Calculated properties

crystal & case & theory & zero-point correction to the activation barrier (from the adsorbed state) [eV] & zero-point correction to the transition-state energy (relative to the separated reactants) [eV] & zero-point correction to the adsorption energy before reaction [eV] & zero-point correction to the reaction energy (from the separated reactants to the product) [eV] \\
\hline
clean AlAs (110) & reaction PH3(g) → PH2* + H* (dissociative adsorption; PH2 goes to the Al atom and H to the As atom) at two bonded surface atoms (bare Al and bare As), 1.36 nm² supercell & r²SCAN+rVV10 & -0.12 & -0.04 & 0.08 & 0.03 \\